Simulation summary

NaCuZrSe$_{3}$ (sodium copper zirconium selenide) (#62) was studied in r²SCAN, where its conduction-band effective mass along b equals 0.35 mₑ, its electron effective mass along the a axis equals 3.7 mₑ and its electron effective mass along [001] equals 9.4 mₑ. Within r²SCAN, intermetallic BaAgZn$_{2}$Ga (#44) is found to have a volume per atom of 23 Å³/atom. PbHfF$_{6}$ (lead hafnium fluoride) (#67) was studied in r²SCAN + spin-orbit coupling, where its spin splitting of the valence band equals 0.00 meV, its α (VB spin splitting) equals 0.00 eV Å, its conduction-band spin splitting equals 0.00 meV and its SOC-induced spin-splitting parameter α (conduction band) equals 0.00 eV Å. HfSiP (P4/nmm) was studied in r²SCAN, where its Re(ε) at 633 nm equals 9.5 and its ε″(633 nm) equals 10. Within HSE, Li$_{4}$FeSbO$_{6}$ (#5) is found to have a size of the largest magnetic moment inside any iron atomic sphere of 4.04 Bohr magnetons and a size of the largest magnetic moment inside any oxygen atomic sphere of 0.11 Bohr magnetons. Sc3MnSi3 (C2/m) was studied in r²SCAN, where its elastic modulus c$_{46}$ equals 0.3 GPa. Within r²SCAN, Sc2HfNbO (P4/mmm) is found to have a width of the energy range where the principal components of Re ε differ in sign of 0.00 eV and a mean imaginary part of the interband dielectric function from 800 to 2500 nm of 35. Within r²SCAN, Rb$_{2}$U$_{3}$O$_{8}$(SeO$_{3}$)$_{2}$ (#2) is found to have a Se 4p orbital occupancy per atom of 2.1, an occupied Se 4p band centre relative to the VBM of -4.97 eV, an O 2p orbital occupancy per atom of 4.6 and an occupied O 2p band centre relative to the VBM of -2.48 eV. Within r²SCAN, intermetallic LaCoAl (#12) is found to have a volume per atom of 20 Å³/atom. K$_{2}$BaRuO$_{4}$ (potassium barium ruthenium oxide) (#119) was studied in r²SCAN, where its magnetization equals 0.17 T. intermetallic SrMgAu$_{2}$Zn$_{2}$ (#164) was studied in r²SCAN, where its EFG V$_{zz}$ (Sr) equals -3.64 ×10²¹ V/m², its asymmetry parameter of the electric field gradient at Sr equals 0.00, its modulus of the strontium nuclear quadrupole coupling e²Qq/h equals 26.9 MHz, its maximum strontium nuclear quadrupole resonance (NQR) frequency equals 4.48 MHz, its EFG V$_{zz}$ (Mg) equals 0.71 ×10²¹ V/m² and its asymmetry parameter of the electric field gradient at Mg equals 0.00. Within r²SCAN, Hf(Se2O5)(SeO4) (Cc) is found to have a conduction-band effective mass at 3° from the a axis of 4.0 mₑ, a conduction-band effective mass along b of 4.0 mₑ and an electron effective mass at 3° from c* of 11 mₑ. MgSeO$_{3}$·2H$_{2}$O (#14) was studied in r²SCAN + spin-orbit coupling, where its spin splitting of the valence band equals 0.00 meV, its α (VB spin splitting) equals 0.00 eV Å, its conduction-band spin splitting equals 0.00 meV and its SOC-induced spin-splitting parameter α (conduction band) equals 0.00 eV Å. Within r²SCAN+rVV10, Tl$_{3}$Hg$_{2}$Cl$_{7}$ (thallium mercury chloride) (#139) is found to have an energy separation between the two highest valence bands of 0.08 eV. Y$_{2}$RhSi$_{2}$ (yttrium rhodium silicide) (#127) was studied in r²SCAN, where its free-carrier plasma frequency equals 3.13 eV, its root-mean-square Fermi velocity equals 3.90 ×10⁵ m/s, its ρ$_{0}$ × λ equals 20.2 ×10⁻¹⁶ Ω m², its lowest free-carrier plasma energy equals 3.11 eV, its max. plasma freq. equals 3.13 eV and its resistivity–mean free path product along the best axis equals 19.4 ×10⁻¹⁶ Ω m². SrAg2 (Imma) was studied in r²SCAN, where its ratio of absorption cross-section to particle volume for a small sphere suspended in water at wavelengths of 400 to 700 nm equals 30 μm²/μm³ and its ratio of absorption cross-section to particle volume for a small sphere suspended in water at wavelengths of 700 to 1350 nm equals 7.1 μm²/μm³. Sr$_{7}$EuIr$_{2}$O$_{12}$ (strontium europium iridium oxide) (#155) was studied in r²SCAN, where its magnetization equals 0.25 T and its spin polarization ratio at the Fermi level equals -98 %. Within r²SCAN, Sm$_{6}$RuO$_{12}$ (samarium ruthenium oxide) (#148) is found to have a first-neighbor distance r(Ru–O) of 1.95 Å and a first-neighbor distance r(Sm–O) of 2.25 Å. Within r²SCAN+rVV10, Pt$_{2}$SnSe$_{6}$ (platinum tin selenide) (#12) is found to have an elastic modulus c$_{46}$ of 5.4 GPa. La3CuSiS7 (P63) was studied in HSE, where its calculated E$_{g}$^dir equals 2.82 eV and its calculated E$_{g}$^SOC equals 2.65 eV. BaAg2InGa (Imm2) was studied in r²SCAN, where its width of the energy range where the principal components of Re ε differ in sign equals 0.00 eV and its mean imaginary part of the interband dielectric function from 800 to 2500 nm equals 28. Within r²SCAN, Ra$_{2}$PtH$_{6}$ (radium platinum hydride) (#64) is found to have an energy separation between the two highest valence bands of 0.00 eV. Within r²SCAN+rVV10, C20H16Cl2N2O4Zn2 (P-1) is found to have a DOS effective mass m*$_{DOS}$ (holes) of 15 mₑ, a valence band effective density of states N$_{v}$ at room temperature of 1.5e+21 per cm³ and an energy separation between the two highest valence bands of 0.00 eV. C$_{16}$H$_{8}$S$_{4}$Se$_{4}$ (#2) was studied in r²SCAN+rVV10, where its C 2p orbital occupancy per atom equals 3.1, its occupied C 2p band centre relative to the VBM equals -5.56 eV, its H 1s orbital occupancy per atom equals 0.7, its occupied H 1s band centre relative to the VBM equals -6.60 eV, its Se 4p orbital occupancy per atom equals 3.9 and its occupied Se 4p band centre relative to the VBM equals -3.04 eV. BaSnF4 (#166) was studied in r²SCAN, where its EFG V$_{zz}$ (Ba) equals -1.82 ×10²¹ V/m², its asymmetry parameter of the electric field gradient at Ba equals 0.00, its modulus of the barium nuclear quadrupole coupling e²Qq/h equals 10.4 MHz, its maximum barium nuclear quadrupole resonance (NQR) frequency equals 5.20 MHz, its EFG V$_{zz}$ (Sn) equals -0.56 ×10²¹ V/m² and its asymmetry parameter of the electric field gradient at Sn equals 0.00. Within r²SCAN+U, Fr$_{2}$NiF$_{4}$ (francium nickel fluoride) (#139) is found to have a formation energy from the elements of -2.6 eV/atom. Within r²SCAN+rVV10, TlAg$_{2}$TeBr$_{8}$ (#10) is found to have a Re(ε) at 633 nm of 8.7 and an ε″(633 nm) of 4.0. Within r²SCAN+rVV10, RbSnBrF2 (P21/m) is found to have a hull distance of 47 meV/atom, a cohesive energy of the solid of 3.74 eV/atom, a D$_{calc}$ of 4.11 g/cm^3 and a formation energy per atom including spin-orbit coupling of -2.228 eV/atom. Within r²SCAN+rVV10, RbCuTeBr$_{6}$ (#5) is found to have an effective electron mass at 5° to the [10$\bar{1}$] direction of 3.4 mₑ, a conduction-band effective mass along b of 4.2 mₑ and an effective electron mass at 2° to the [101] direction of 4.3 mₑ. Within r²SCAN, intermetallic Sr$_{3}$In$_{3}$Al$_{2}$ (#63) is found to have an EFG V$_{zz}$ (Al) of 0.55 ×10²¹ V/m², an asymmetry parameter of the electric field gradient at Al of 0.48, a modulus of the aluminum nuclear quadrupole coupling e²Qq/h of 1.95 MHz and a maximum aluminum nuclear quadrupole resonance (NQR) frequency of 0.561 MHz. intermetallic Sc$_{2}$Rh$_{4}$ZnIn (#123) was studied in r²SCAN, where its absorptive part of the interband relative permittivity at 3 eV equals 11 and its absorptive part of the interband relative permittivity at 5 eV equals 11. Tb4PtGa12 (Im-3m) was studied in r²SCAN, where its ratio of absorption cross-section to particle volume for a small sphere suspended in water at wavelengths of 400 to 700 nm equals 11 μm²/μm³ and its ratio of absorption cross-section to particle volume for a small sphere suspended in water at wavelengths of 700 to 1350 nm equals 3.7 μm²/μm³.